DFT results

r2SCAN+rVV10 gives a single palladium atom on the (0001) face of rhenium a nearest Re neighbor distance at the minimum-energy binding site of 2.58 Å, an adsorption height at the most stable site, measured from the clean surface's topmost atom of 2.03 Å, a q_Bader at the most stable adsorption site of -0.32 e, an absolute Hirshfeld spin moment of the adatom at its most stable site of 0.00 Bohr magnetons and an E_hcp − E_fcc of -0.330 eV.